Simulation summary

[HSE06 on r²SCAN geometries] melt-quenched amorphous InGaZnO₄ (quench rate 3 K/ps), O atom (bonded to 1 In, 2 Ga and 1 Zn at 1.84 to 2.22 Å), defect-free, quenched sample 4 (remark: such values missed their lab check; a learned potential made the glass): oxygen-17 quadrupolar coupling C_Q = 1.98 MHz